When a (001) slab of Pd<sub>4</sub>Au (Immm, No. 71) (13.9 Å slab) is calculated with optPBE-vdW, the density of states N(E) averaged over approximately E<sub>F</sub> ± 0.2 eV is 1.954 states/eV per atom.
When RbNaIrF<sub>6</sub> (P312, No. 149) is calculated with r²SCAN, the lattice parameter a is 5.687 Å and the unit-cell parameter c is 5.923 Å.
When AuCu<sub>6</sub>Sn<sub>5</sub> (P-6m2, No. 187) is calculated with OFR2, the density of states N(E) averaged over approximately E<sub>F</sub> ± 0.4 eV is 0.375 states/eV per atom.
We ran r²SCAN+D3(BJ) on a substitutional In impurity at the Se site (site 1 of 2) in SeS<sub>2</sub> (selenium disulphide) (P1, No. 1) (substituted fraction x = 1/12) and found that its largest local magnetic moment (spin contribution) is 0.158 μ_B.